DFT results

1. rhombohedral InGa3Sb4 (R3m), (11-20) surface, 8.9 Å film: PBE ⟨d_NN⟩ 2.702 Å, z_max − z_min of the slab's atomic positions 7.790 Å, minimum atomic pair distance r_min 2.667 Å